Nb2TaV2Al in C2/m by SCAN -> average DOS within approximately ±0.4 eV of the Fermi level 0.976 states/eV per atom
tetragonal NiMoV2 in P4/mmm, #123 by r2SCAN+rVV10 -> average DOS within approximately ±0.4 eV of the Fermi level 1.158 states/eV per atom